First-principles data

PBEsol on HSE06 geometries gives molybdenum substituting for germanium (Mo(Ge)) in rutile GeO2 in P4_2/mnm (charge 0, spin 1, about D2h symmetry, nucleus: Ge with 6 O at 1.88 to 1.90 Å, 3.45 Å from the atom with the most spin, mean of 4 alike) (remark: the isotropic part lacks core polarization) an isotropic ⁷³Ge hyperfine constant of -7.34 MHz and an anisotropic ⁷³Ge hyperfine coupling constant b (A∥ = a + 2b) of -0.19 MHz. r2SCAN on HSE06 geometries gives S on Ge's site next to Si on Ge's site in diamond-cubic Ge in Fd-3m (at the measured lattice, charge +1, spin 1/2, about Cs symmetry, nucleus: Ge with 4 Ge at 2.44 to 2.45 Å, 6.09 Å from the atom with the most spin) (remark: the isotropic part lacks core polarization) an isotropic ⁷³Ge hyperfine constant of -12.5 MHz and an anisotropic ⁷³Ge hyperfine coupling constant b (A∥ = a + 2b) of -1.28 MHz.